crystal; space group; method; average volume per atom [Å³ per atom]
MgCdHg2S4; Pm; optB88-vdW; 25.7
Mg2HgZnSe4; I-42m; HISS+SOC; 25.8